Q: What does r2SCAN, calibrated give for GaSbO₃ [Pnma, no. 62] (element: Sb)?
A: The ¹²¹Sb Mössbauer isomer shift is -5.18 mm/s.